TmBO3 (R-3c) by DFT-HSE06 -> static permittivity 11.4
sodium beryllium phosphide NaBeP (P63/mmc) by ensemble Monte Carlo (on r2SCAN's valleys corrected by HSE06) -> electron mobility along the field by Monte Carlo 61 cm²/(V s), mean energy of electrons at 100 kV/cm 0.051 eV, mean velocity of electrons over their first 50 nm at 100 kV/cm 0.45 10⁷ cm/s, drift velocity of electrons at 100 kV/cm 0.47 10⁷ cm/s
intermetallic Zr2Mo (P-3m1) by r2SCAN+D4 -> net moment 0.00 μB per atom
Ni3WO6 (R3) by r2SCAN+U -> calculated least direct gap 2.80 eV
titanium vanadium oxide Ti5V2O13 (P-1), temperature: 300 by r2SCAN+U (remark: without scattering by spins) -> lattice thermal conductivity in its best direction at 300 K by the Boltzmann equation in r2SCAN+U 5.43 W/(m K), mean lattice thermal conductivity with one isotope of each element at 300 K by the Boltzmann equation in r2SCAN+U 4.70 W/(m K), lattice thermal conductivity along a at 300 K by the Boltzmann equation in r2SCAN+U 4.90 W/(m K), lattice thermal conductivity along b at 300 K by the Boltzmann equation in r2SCAN+U 4.89 W/(m K), lattice thermal conductivity along c at 300 K by the Boltzmann equation in r2SCAN+U 4.09 W/(m K)
ordered WBSe2.75S0.25 (P-3m1) by r2SCAN+rVV10 -> bulk modulus 49 GPa
CaVP4O12 (C2/c) by r2SCAN+U -> bulk modulus 53 GPa
ordered InAs0.25P0.75 (P-43m), temperature: 300 by Boltzmann equation in r2SCAN+rVV10 -> mean lattice thermal conductivity in r2SCAN with dispersion forces at 300 K 41.2 W/(m K), lattice thermal conductivity in its worst direction at 300 K by the Boltzmann equation in r2SCAN 41.24 W/(m K), ratio of the best direction's lattice thermal conductivity to the worst's at 300 K by the Boltzmann equation in r2SCAN 1.00, mean width of the phonons, as a share of their frequency, at 300 K by the Boltzmann equation in r2SCAN 0.60 %, share of the lattice thermal conductivity that is tunnelling between modes at 300 K by the Boltzmann equation in r2SCAN 0.00 %
strontium indium gallium oxide SrInGaO4 (Pnma) by DFT-r2SCAN -> density 6.58 g/cm³, energy above competing phases 66 meV/atom, cohesive energy 4.89 eV/atom
intermetallic ScTiRu2(1 0 3) slab (P4/mmm) by DFT-PBEsol -> work function 4.00 eV
silver copper scandium telluride AgCuSc2Te4 (R3m) by DFT-HSE06 -> net moment 0.00 μB per atom
intermetallic MgPd2Sn (Fm-3m) by DFT-r2SCAN -> bulk modulus 127 GPa
rhenium cobalt silicide ReCoSi3 (Pbcn) by DFT-r2SCAN -> net moment 0.00 μB per atom
Cu3W2O9 (Pnma) by r2SCAN+U -> net moment 0.00 μB per atom
BaSr8La3O12 (P4/mmm), (100) surface by DFT-r2SCAN -> surface energy 0.52 J/m²
cobalt titanium oxide Co2TiO6 (P21/c) by DFT-r2SCAN -> shear modulus 108 GPa, Young's modulus 284 GPa
GaMo4Se4S4 (F-43m) by HSE06, on the structure from r2SCAN, of the electrons alone, at long wavelengths -> birefringence 0.000, refractive index 3.144
Sc2OS (P63/mmc) by r2SCAN+rVV10, for the best-conducting or the mean polarisation (remark: above a zero of ε1 at 0.17 eV that is too damped to count) -> energy of the lowest plasmon for the best-conducting or the mean polarisation 3.06 eV
palladium platinum sulfide PdPtS2 (Pmna), temperature: 300 by Boltzmann equation in the hybrid HSE06 -> mean lattice thermal conductivity in HSE06 at 300 K 51.5 W/(m K), lattice thermal conductivity in its worst direction at 300 K by the Boltzmann equation in HSE06 48.73 W/(m K), ratio of the best direction's lattice thermal conductivity to the worst's at 300 K by the Boltzmann equation in HSE06 1.14, mean width of the phonons, as a share of their frequency, at 300 K by the Boltzmann equation in HSE06 0.20 %, share of the lattice thermal conductivity that is tunnelling between modes at 300 K by the Boltzmann equation in HSE06 0.00 %
manganese platinum oxide MnPtO4 (P2/m), temperature: 300 by Boltzmann equation in the hybrid HSE06 (remark: without scattering by spins) -> mean lattice thermal conductivity in HSE06 at 300 K 42.3 W/(m K), lattice thermal conductivity in its worst direction at 300 K by the Boltzmann equation in HSE06 27.06 W/(m K), ratio of the best direction's lattice thermal conductivity to the worst's at 300 K by the Boltzmann equation in HSE06 2.48
zirconium titanium boride ZrTi2B6 (P6/mmm) by DFT-r2SCAN -> energy of formation -1.06 eV per atom
calcium lead tin telluride CaPbSnTe3 (Imm2), temperature: 600, bands: hse06, carriers: holes, doping: 19 by AMSET without the carriers' screening of phonons (r2SCAN's bands fitted to HSE06's, with spin-orbit coupling) -> Seebeck coefficient with 10¹⁹ holes per cm³ at 600 K by AMSET 303 μV/K, peak power factor with holes at 600 K by AMSET 17.4 μW/(cm K²), peak power factor with holes at 600 K by AMSET along the best axis 56.1 μW/(cm K²), ratio of the best axis's peak power factor with holes at 600 K by AMSET to the worst axis's at that doping 13.8, peak figure of merit with holes at 600 K for an assumed lattice 0.53
NaHgAsS4(1 1 2) slab (I-4) by r2SCAN+rVV10 -> surface energy 0.41 J/m²
potassium zinc gallium arsenide KZnGaAs2 (Pnma), wavelength: 940, thickness: 600, diameter: 5, bias: 1.2, gap: HSE06, bands: hse06 by a photodiode's simulation (drift-diffusion, with HSE06's gap and carriers and r2SCAN's spectrum) -> photodiode bandwidth 24.72 GHz, quantum efficiency at 940 nm 78 %, bandwidth-efficiency product 19.27 GHz, saturation current density 8458.6 A/cm²
spinel Mg2SiO4 by DD-r2SCANH -> excess of the least direct gap over the band gap by DD-r2SCANH 0.02 eV
BaFe3PtSb12 (R-3), (13-41) surface, no spin by DFT-r2SCAN (remark: may be polar) -> surface energy 0.99 J/m²
actinium chromium sulfide AcCrS3 (Pnma) by DFT-HSE06 -> net moment 0.00 μB per atom
sodium carbide NaC4 (C2/m) by r2SCAN+rVV10 -> energy of formation 0.04 eV per atom
columbite-type MnV2O6 by DFT-r2SCAN -> largest atomic moment 3.83 μB, magnetisation 0.64 T, lead of parallel spins over the best other order 2 meV per magnetic atom
Si3As4O12 (P1) by r2SCAN+rVV10 -> energy of formation -2.09 eV per atom
calcium carbide CaC2 (I4/mmm) by DFT-r2SCAN -> energy of formation -0.14 eV per atom [experimental value: formation enthalpy -0.217 eV/atom (298 K)]
PtB (P63/mmc) by DFT-r2SCAN -> density 15.54 g/cm³, energy above competing phases 280 meV/atom, cohesive energy 5.87 eV/atom, states at Fermi level 0.43 per eV per atom [experimental value: density 17.253 g/cm³ (X-ray)]